BaO6Br2 in C2/c, (110) surface, 12.3 Å film by r²SCAN+rVV10 => E_vac − E_VBM 6.78 eV
Hf4Se8Te2Zr, neutral Zr on the Hf site (site 2 of 4) in a sheet, 30-atom cell by r²SCAN (remark: doubtful: the cell may not be fully relaxed) => E_vac − E_VBM 5.10 eV
monoclinic S2Se4Zr3 in C2/m, 2D sheet, 3 layers by TM => E_vac − E_VBM 5.84 eV
YHBrI, neutral Y vacancy in a sheet, 36-atom cell by r²SCAN+rVV10 (remark: doubtful) => E_vac − E_VBM 6.07 eV
tetragonal PbSe2 in I4/mcm, (100)-oriented surface, 6.4 Å film by HISS+SOC => E_vac − E_VBM 5.39 eV
orthorhombic ordered HfS0.5Se1.5 in Pmn2_1, 2D sheet, 3 layers by mTASK (remark: doubtful) => E_vac − E_VBM 5.91 eV
MgHfO3 in R-3, (10-11) surface, 17.5 Å film by HSE => E_vac − E_VBM 7.30 eV
orthorhombic CdTe in Pbca, (100)-oriented surface, 7.8 Å film by r²SCAN+rVV10 => E_vac − E_VBM 5.67 eV [experimental value: CdTe (F-43m): ionisation energy = 5.78 eV]
tetragonal BeCdSe2 in I-42d, (110)-oriented surface, 4.0 Å film by r²SCAN => E_vac − E_VBM 6.47 eV
YRuO3 in Pnma, (001) surface, 5.1 Å film by HSEsol (remark: doubtful: this k-mesh is coarse for a metal) => E_vac − E_VBM 5.64 eV
trigonal AlGeO3 in P-31m, (10-10)-oriented surface, 8.4 Å film by vdW-DF => E_vac − E_VBM 6.74 eV
BiSbSeTe2, 2D sheet by GGA-PBEsol (remark: doubtful) => E_vac − E_VBM 5.14 eV
orthorhombic LiO3Ru in Pnma, (001)-oriented surface, 10.0 Å film by HISS => E_vac − E_VBM 6.71 eV
Zn6S5Se in P31m, (10-10) surface, 11.4 Å film by GAM => E_vac − E_VBM 6.15 eV
cubic Cu2O in Pn-3m, (311)-oriented surface, 3.8 Å film by HSE => E_vac − E_VBM 5.48 eV [experimental value: Cu2O (Pn-3m): ionisation energy = 5.15 eV (photoemission threshold)]
orthorhombic ordered Sn0.5Ge0.5O2 in Pmmm, (001)-oriented surface, 9.8 Å film by GGA-PBEsol => E_vac − E_VBM 6.76 eV